First-principles data

Calculations on Ag2S2SnTe (Cmc21, orthorhombic) (uniaxial strain ∥ [100]: +1.5%, transverse dimensions constant) with TASK yield a calculated band gap of 1.1 eV.